Crystal	Case	Theory	Remark	Desorption energy of the gas-phase product [eV]
non-crystalline SiO<sub>2</sub> carrying 4.1 Si-CH<sub>3</sub> moieties per nm²	etch step (*O)2Si(CH3)2 + H2O(g) → (*O)2Si(CH3)(OH) + CH4(g) (H2O replacing CH3), reacting Si: initial d(Si-O) = 1.64, 1.65 Å, d(Si-C) = 1.84, 1.85 Å, 1.85 Å bond broken, 1.45 nm² supercell	RPBE//r2SCAN+rVV10	not checked against measurements; a better way to the gas may need less; may include the release of crowding strain; one patch of a glass that a learned potential made; one site of one small amorphous model	-0.19